Calculated properties

Calculations on Ti3Co2Cu (P4/mmm) with PET-OMat-S (machine-learned potential) yield a bulk modulus B of 142 GPa.
Calculations on Heusler TaRu₂Al with DFT (PBEsol) yield a bulk modulus B of 262 GPa.
With BEEF-vdW, we obtain for ScIrFeGa (F-43m) a bulk modulus B of 157 GPa.
With DFT (PBEsol), we obtain for La₂Ni₂GeP (P6̄m2, No. 187) a bulk modulus B of 106 GPa.
Calculations on AgCu₂Pt (P6̄m2, No. 187) with DFT (r2SCAN) yield a bulk modulus B of 164 GPa.
Calculations on CsCl-type IrGa with DFT (r2SCAN) yield a bulk modulus B of 246 GPa.
Calculations on Pb5SnTe6 (C2/m) with PET-MAD-S 1.6 (machine-learned potential) yield a bulk modulus B of 38 GPa.
With PET-OMat-S (machine-learned potential), we obtain for YIrCoSi₂ (I4̄m2, No. 119) a bulk modulus B of 158 GPa.
Calculations on TaWNb₈ (P1̄, No. 2) with DFT (PBEsol) yield a bulk modulus B of 195 GPa.
With PET-OMAD-S (machine-learned potential), we obtain for InAl₃P₃As (Pmm2, No. 25) a bulk modulus B of 74 GPa.
Calculations on ordered BaS₀.₂Se₀.₈ (Immm, No. 71) with DFT (PBEsol) yield a bulk modulus B of 41 GPa.
Calculations on Co₂AgGa₂ (P3̄m1, No. 164) with hybrid DFT (HSE06) (remark: doubtful) yield a bulk modulus B of 89 GPa.
With hybrid DFT (HSE06), we obtain for MnAl₂Si (P6₃/mmc, No. 194) a bulk modulus B of 159 GPa.
With HSEsol, we obtain for NbCu2 (I4/mmm) a bulk modulus B of 167 GPa.
Calculations on BaSrCa₂Pt (P4/mmm, No. 123) with PET-OMat-S (machine-learned potential) yield a bulk modulus B of 22 GPa.
Calculations on Ta₂MoRh (P4/mmm, No. 123) with hybrid DFT (HSE06) yield a bulk modulus B of 253 GPa.
With DFT (PBEsol), we obtain for MgTaCu2 (Fm-3m) a bulk modulus B of 143 GPa.
Calculations on BaPb₂O₃ (C2/c, No. 15) with MACE-MPA-0 (machine-learned potential) yield a bulk modulus B of 33 GPa.
Calculations on Cu₂AgC₃N₃S₃ (Cm, No. 8) with DFT (PBEsol) yield a bulk modulus B of 47 GPa.
With MACE-MPA-0 (machine-learned potential), we obtain for AgCuAl₂O₄ (P6̄m2, No. 187) a bulk modulus B of 164 GPa.
Calculations on InGa₅NP₄As (R3, No. 146) with GFN1-xTB (tight binding) yield a bulk modulus B of 70 GPa.
Calculations on Co₂AlNi₂ (C2/m, No. 12) with DFT (PBEsol) yield a bulk modulus B of 204 GPa.
With MACE-MPA-0 (machine-learned potential), we obtain for WIr₂Cu (I4/mmm, No. 139) a bulk modulus B of 307 GPa.
Calculations on Ta₂NbWCu₂ (Cmmm, No. 65) with MACE-MPA-0 (machine-learned potential) (remark: doubtful: the cell is unstable against strain in DFT) yield a bulk modulus B of 184 GPa.
Calculations on La₂NiGaC (P4/mmm, No. 123) with hybrid DFT (HSE06) yield a bulk modulus B of 85 GPa.
Calculations on Nb₃Rh₂Pt (P4/mmm, No. 123) with hybrid DFT (HSE06) yield a bulk modulus B of 250 GPa.
Calculations on ordered ScTe₀.₅Se₀.₅ (R3̄m, No. 166) with DFT (PBEsol) yield a bulk modulus B of 79 GPa.
With MACE-MPA-0+D3(BJ) (machine-learned potential), we obtain for In₂Br₄ICl (Cm, No. 8) a bulk modulus B of 12 GPa.
With DFT (PBEsol), we obtain for Cd₂Zn₂S₃Te (P3m1, No. 156) a bulk modulus B of 58 GPa.
With WC, we obtain for HfCu2Zn (Fm-3m) a bulk modulus B of 153 GPa.
Calculations on ZrAuAl (F4̄3m, No. 216) with PET-MAD-S 1.6 (machine-learned potential) yield a bulk modulus B of 126 GPa.
With DFT (PBEsol), we obtain for K2Na4BiAs (Pmm2) a bulk modulus B of 14 GPa.